Formula, Case, Functional, Remark, "Base-10 logarithm of the equilibrium fractional coverage of the intact adsorbate at 250 °C, without reactions"
amorphous SiO2 surface with an OH density of 4.1 nm⁻², "RuO4 adsorbed on a full inhibitor layer of benzotriazole (bound by benzotriazole + OH* → C6H4N3* + H2O; 2.1 per nm²), at a gas pressure of 10 Pa, in a 1.45 nm² simulation cell", transition-state theory on r²SCAN+rVV10, not checked against measurements; one patch of a glass that a learned potential made; the slab has a lower form; with estimated vibrations, -6.1